Formula, Space group, Case, Theory, Remark, Result
"aqueous cleavage of the Si-O bond of Si-OH at a corner of the cube Si8O12, whose other corners bear H (a cluster model of SiO2) by HF", -, "1 M etchant, 3 more waters treated explicitly, associative channel", r2SCAN-D4/SMD//B3LYP-D4, this method missed its lab check; the change with temperature is unreliable, log10 of the pseudo-first-order Eyring rate constant per bond in s⁻¹ at 80 °C and 1 mol/L etchant 4.3
the gas-phase dissociation AlCl3(py) → AlCl2(py) + Cl, -, py: pyridine, r2SCAN-D4//ωB97X-D3(BJ), not checked against measurements, BDE(0 K) 5.22 eV
gas-phase reaction HF + Si(O)(OSiH3)2 → SiF(OH)(OSiH3)2, -, "second reactant: a molecular model of a silanone, which is an Si=O; surface modeled: silica", CCSD(T)//ωB97X-D3(BJ), not checked against measurements, enthalpy change of the reaction at 298 K -339.3 kJ mol⁻¹
a 2-atom Ag cluster on α-cristobalite SiO2(101) with 4.9 F per nm², -, unreacted with the surface, r2SCAN+rVV10, this method missed its lab check, energy of the heaped or upright form less the flat-lying form 0.00 eV
"Sn-doped t-ZrO2 (P42/nmc, 6.25% Sn on cation sites)", -, "0 GPa, Zr30Sn2O64 quasirandom supercell, single configuration", DFT-LDA, not checked against measurements, mean electronic dielectric constant 5.56
slab of N-terminated rocksalt TaN(111) (7 atomic layers) sandwiched between two C11b MoSi2(110) electrodes, -, "stack listed bottom to top, 3:7:3 surface unit cells, maximum strain 3.3%, twist between close-packed rows of successive crystals 19° then 19°", r2SCAN meta-GGA, an idealized interface, interplanar spacing across the interface between TaN and the upper MoSi2 1.93 Å; nearest-neighbour N–Si spacing (minimum) between the TaN and the overlying MoSi2 1.83 Å; nearest-neighbour N–Mo spacing (minimum) between the TaN and the overlying MoSi2 2.21 Å; nearest-neighbour Ta–Si spacing (minimum) between the TaN and the overlying MoSi2 2.90 Å; nearest-neighbour Ta–Mo spacing (minimum) between the TaN and the overlying MoSi2 2.88 Å
atomistic model 2 of SiO2 on the (001) surface of silicon, -, Si atom (bonded to 1 F at 1.61 Å and 3 Si at 2.31 to 2.42 Å; bonded to the added F; 1.5 Å into the Si from the interface) at an O vacancy with added 2 F (charge 0; 0.4 Å into the amorphous SiO2 from the interface) in a stack, HSE06 ΔSCF, atoms' shifts narrowly missed their lab check; one small model of the interface; the frozen core made Si's shifts 12% too large in test molecules, Si 2p binding energy shift with respect to the same atom without the defect -0.07 eV
monoclinic HfO2, P21/c, "interstitial Ag, net spin 1 μB at charge 0 and 0 μB at charge -1", HSE06 hybrid DFT, one charge is never the lowest (negative U), "mass-weighted displacement ΔQ between charge states 0 and -1 5.66 amu^½ Å; max. atomic displacement, 0/-1 0.61 Å"
gaseous WFCl4, -, name: tetrachlorofluorotungsten, binary-encounter-Bethe (BEB) theory on Hartree-Fock orbitals with an ωB97M-V threshold, not checked against measurements; Hartree-Fock's electronic state may differ from DFT's, electron-impact ionisation rate coefficient for Maxwellian electrons at kT = 2 eV 2.2e-16 m³/s; electron-impact ionisation rate coefficient for Maxwellian electrons at kT = 3 eV 2.2e-15 m³/s; electron-impact ionisation rate coefficient for Maxwellian electrons at kT = 5 eV 1.7e-14 m³/s; electron-impact ionisation rate coefficient for Maxwellian electrons at kT = 10 eV 1e-13 m³/s
gas-phase dissociative electron attachment e⁻ + TiCp(NH2) → TiCp + NH2⁻, -, -, r2SCAN-D4//ωB97X-D3(BJ), not checked against measurements; a ground state's spin is unsure, thermodynamic energy threshold E_thr at 0 K 3.63 eV
CaF2, No. 225, In-for-Ca substitution, HSE06 hybrid DFT, the host's gap may be too narrow; this method missed its lab check, E(−/+) - E_VBM 6.13 eV; E_CBM - E(−/+) 3.31 eV
gas-phase reaction CH3CH2CH2N(CH3)CH3 → HN(CH3)2 + CH3CHCH2, -, -, PBE0-D3(BJ), not checked against measurements, "reaction enthalpy ΔrH at T = 298 K 84.7 kJ mol⁻¹; ΔS_rxn (298 K, 1 bar) 176 J/(mol K)"
gas-phase reaction Zr(NMe2)4 → ZrH(NMe2)3 + MeN=CH2, -, -, transition-state theory on r2SCAN-D4//PBE0-D3(BJ), not checked against measurements; the saddle lies below the separated products, log10[k∞(200 °C)/s⁻¹] -6.0; log10[k∞(300 °C)/s⁻¹] -2.6; log10[k∞(400 °C)/s⁻¹] -0.3
TaZn2, No. 194, r2SCAN lattice parameters and atomic positions, HSE06 hybrid DFT, -, average carrier speed at the Fermi level 5.04 ×10⁵ m/s
the (40-43)[1-210] symmetric tilt grain boundary in hcp Ru, -, -, DFT (PBEsol), not checked against measurements, separation work 5.18 J/m^2
amorphous In-Ga oxide (In:Ga = 1:5), -, "Ga atom (with a share of the trapped electrons; neighbours O at 1.84, 1.89 and 2.03 Å; nearest metal Ga at 2.57 Å; 1.54 Å from the defect) at an O vacancy (charge 0; the missing O was bonded to 3 Ga; nearest metals Ga at 1.4 Å, Ga at 1.5 Å, Ga at 2.3 Å, Ga at 2.7 Å and Ga at 3.4 Å)", HSE06 on r2SCAN geometries, such values missed their lab check; a learned potential made the glass; includes a lasting rearrangement of the glass, ⁷¹Ga QCC (C_Q) -27.8 MHz; asymmetry parameter of the nuclear quadrupole interaction 0.86
NH3* → NH2* + H* on Al/Co-terminated CoAl(110), -, -, optB88-vdW//rev-vdW-DF2, not checked against measurements, ΔE of reaction with adsorbates at infinite separation -0.42 eV
Ti(NH)I3* dissociation into TiI3* and NH* on the N/Ti-terminated TiN(100) surface, -, -, harmonic transition-state theory on RPBE//rev-vdW-DF2, -, "log10 of the forward rate constant in s⁻¹ at 200 °C -13.5; log10 of the forward rate constant in s⁻¹ at 300 °C -8.8; log10 of the forward rate constant in s⁻¹ at 400 °C -5.5; 300 °C reverse rate constant per site at unit coverages, log10(k/s⁻¹) 4.7"
aqueous cleavage of the Si-O bond of Si(CH3)3-OSi(OH)3 (a cluster model of a silylated oxide or low-k film) by water (helped by H3PO4), -, "3 more waters included explicitly, 1 mol dm⁻³ etchant, proceeds directly with no adduct", PBE0-D3(BJ)/SMD//B3LYP-D4, this method missed its lab check; the change with temperature is unreliable, log10 of the pseudo-first-order Eyring rate constant per bond in s⁻¹ at 80 °C and 1 mol/L etchant -3.6; log10 of the pseudo-first-order Eyring rate constant per bond in s⁻¹ at 160 °C and 1 mol/L etchant -2.6
dissociative ionization of gaseous Ir(PF3)4 to Ir(PF3)3⁺ + PF3 + 2e⁻ by electron impact, -, -, r2SCAN-D4//ωB97X-D3(BJ), not checked against measurements, thermodynamic energy threshold E_thr at 0 K 9.40 eV
the aqueous cleavage of the Si-O bond of Si(CH3)2(CH2OC(O)(C(CH3)(=CH2)))-OCH2CH3 by acid hydrolysis with H3O⁺, -, "3 further explicit waters, etchant at 1 mol/L, associative path", r2SCAN-D4/SMD//B3LYP-D4, this method missed its lab check, "Gibbs free energy of the reactant complex relative to the separated reactants at 25 °C 13.8 kJ mol⁻¹; activation free energy ΔG‡ from the isolated reactants to TS1 at 25 °C (H transfer with formation of the Si-O bond) 69.1 kJ mol⁻¹; Gibbs free energy change for forming the intermediate adduct from the separated reactants at 25 °C 57.3 kJ mol⁻¹; relative Gibbs energy of TS2 (Si-O cleavage and H transfer, 25 °C, separated reactants = 0) 65.0 kJ mol⁻¹; relative free energy of the product complex (PC) at 25 °C, with the sum of the isolated reactants set to zero 10.3 kJ mol⁻¹"
gas-phase dissociative ionization e⁻ + Ga(NMe3) → Ga + NMe3⁺ + 2 e⁻, -, -, PBE0-D3(BJ)//ωB97X-D3(BJ), not checked against measurements, thermodynamic energy threshold E_thr at 0 K 8.11 eV
gaseous NbEtF4, -, -, PBE0-D3(BJ), -, magnitude of the dipole moment 2.06 D; ε_HOMO -8.52 eV; computed ε_LUMO − ε_HOMO 5.75 eV; zero-point vibrational energy (ZPVE) 193.3 kJ mol⁻¹; S°_298 407 J/(mol K); harmonic wavenumber of the strongest infrared band 725 cm⁻¹
zinc-blende GeSi, F-43m, Re on Si's site, HSE06 hybrid DFT, "unreliable, as a larger cell changes the relaxation energy greatly", "⟨ħω⟩ (e⁻ capture, initial q = 0) 32 meV"
Pca2_1 ZrO2:Sn with 6.25% Sn on the cation sublattice and 1.56% uncompensated O vacancies on the O sublattice, -, "0 GPa, Zr30Sn2O63 quasirandom supercell, single configuration", r2SCAN+rVV10, -, average QTAIM atomic charge of Sn 2.03 e; average QTAIM atomic charge of Zr 2.69 e; average QTAIM atomic charge of O -1.34 e
Ge(001)-2×1 with adsorbed H on all spectator sites, -, "band of the rock of GeH3 bonded to Ge (2 modes per cell) at the reacting site before the step GeH3* → GeH* + H2(g) (at the two atoms of one dimer (Ge-GeH3 and Ge-H)), cell area 2.6 nm²", DFT (PBEsol), "not checked against measurements; rough, from few k-points", IR band intensity per simulation cell (sum over both field directions parallel to the surface) 37 km/mol
2H-WSe2 (P63/mmc) with a substitutional Nb_W density of 3.2×10²⁰ cm⁻³ (2% of the W sublattice), -, "layered bulk, neutral dopants in a periodic supercell, undoped r2SCAN+rVV10 lattice parameters, without SOC", r2SCAN on r2SCAN+rVV10 geometries, not checked against measurements, impurity potential seen by holes 0.22 eV from EV at a crystal momentum transfer of 1.16 Å⁻¹ (rms matrix element × V_cell) 17 eV Å³
isolated neutral Zn–Ba atom pair, -, "head-on approach along the lowest potential curve found, at the stated c.m. energy", scalar-relativistic ωB97M-V, not checked against measurements, closest-approach distance at 1000 eV 0.651 Å; closest-approach distance at 3000 eV 0.4632 Å
Bi-doped 3C-SiC (F-43m) with 3.7% of the Si sites substituted (1.8×10²¹ cm⁻³), -, "neutral dopants arranged periodically, fixed undoped r2SCAN cell, without spin-orbit interaction", r2SCAN meta-GGA, not checked against measurements, "EV(doped) − EV(undoped) with the host cores aligned -0.057 eV; unfolded spectral weight of the valence band maximum 95 %; Bi character at the top of the valence band 2.6 %; conduction-band shift ΔEc relative to the undoped crystal, aligned at the host cores -0.056 eV; retained spectral weight at the conduction band minimum (CBM) 97 %; bismuth character of the conduction band edge 6.1 %"
gaseous GaMe3, -, name: trimethylgallium (TMGa), ωB97M-V//ωB97X-D3(BJ), not checked against measurements; the ion is at best metastable, EA_adiab -0.20 eV; anion vertical electron detachment energy (VEDE) 0.56 eV
the reaction Al(iPr-amd)(C2H5)* → Al(iPr-amd)* + C2H5* on Al/Ni-terminated NiAl(110), -, "iPr-amd: N,N'-diisopropylacetamidinate", r2SCAN+rVV10//rev-vdW-DF2, this method puts whole depositions too far uphill, ΔE of reaction with adsorbates at infinite separation 0.38 eV
8-formula-unit CaTiO3 perovskite supercell with 1 Ge substituted for Ti, -, "relaxed to zero stress, P-1 symmetry, referred to the pseudocubic cell with a ≤ b ≤ c", DFT-LDA, not checked against measurements, a 3.749 Å; cell parameter along the b axis 3.762 Å; unit cell parameter c 3.764 Å; V/f.u. 53.06 Å^3; mean bridging-anion bond angle between neighbouring octahedra 153.5 °; maximum lattice angle deviation from 90° 1.1 °